{"formula": "CaBiO2Br", "sg": "P21/m", "xc": "r²SCAN", "size of the Bi NMR quadrupolar coupling CQ [MHz]": 542, "highest Bi NQR frequency [MHz]": 89.0, "Vzz(Br) [×10²¹ V/m²]": 2.74, "bromine electric field gradient (EFG) asymmetry parameter": 0.18, "size of the Br NMR quadrupolar coupling CQ [MHz]": 20.5, "highest Br NQR frequency [MHz]": 10.3}
{"formula": "C8H14ClNO", "sg": "P2_1", "xc": "r²SCAN+rVV10", "size of the N NMR quadrupolar coupling CQ [MHz]": 1.28, "highest N NQR frequency [MHz]": 1.12, "Vzz(Cl) [×10²¹ V/m²]": -3.42, "chlorine electric field gradient (EFG) asymmetry parameter": 0.13, "size of the Cl NMR quadrupolar coupling CQ [MHz]": 6.76, "highest Cl NQR frequency [MHz]": 3.39}
{"formula": "Sr2ZnGe3", "sg": "P63/mmc", "xc": "r²SCAN", "size of the Zn NMR quadrupolar coupling CQ [MHz]": 33.9, "highest Zn NQR frequency [MHz]": 10.2}
{"formula": "ScPt2Ge", "sg": "P63/mmc", "xc": "r²SCAN", "size of the Ge NMR quadrupolar coupling CQ [MHz]": 53.3, "highest Ge NQR frequency [MHz]": 8.89}
{"formula": "Cl6 H8 N2 Nb1", "sg": "Fm-3m", "xc": "r²SCAN+rVV10", "size of the H NMR quadrupolar coupling CQ [MHz]": 0.214, "highest H NQR frequency [MHz]": 0.161, "Vzz(Nb) [×10²¹ V/m²]": -14.0, "niobium electric field gradient (EFG) asymmetry parameter": 0.00, "size of the Nb NMR quadrupolar coupling CQ [MHz]": 109, "highest Nb NQR frequency [MHz]": 18.1}
{"formula": "Ta2Ni2Ga", "sg": "Cmmm", "xc": "r²SCAN", "size of the Ni NMR quadrupolar coupling CQ [MHz]": 16.7, "highest Ni NQR frequency [MHz]": 9.03, "Vzz(Ga) [×10²¹ V/m²]": 6.36, "gallium electric field gradient (EFG) asymmetry parameter": 0.56, "size of the Ga NMR quadrupolar coupling CQ [MHz]": 26.3, "highest Ga NQR frequency [MHz]": 13.8}
{"formula": "Fe1 Sc2 Zr1", "sg": "Cmcm", "xc": "r²SCAN", "size of the Zr NMR quadrupolar coupling CQ [MHz]": 21.6, "highest Zr NQR frequency [MHz]": 5.91, "Vzz(Fe) [×10²¹ V/m²]": 1.57, "iron electric field gradient (EFG) asymmetry parameter": 0.16}
{"formula": "NaBiO2", "sg": "C2/c", "xc": "r²SCAN", "size of the Bi NMR quadrupolar coupling CQ [MHz]": 599, "highest Bi NQR frequency [MHz]": 94.8, "Vzz(O) [×10²¹ V/m²]": 6.25, "oxygen electric field gradient (EFG) asymmetry parameter": 0.53, "size of the O NMR quadrupolar coupling CQ [MHz]": 3.87, "highest O NQR frequency [MHz]": 1.10}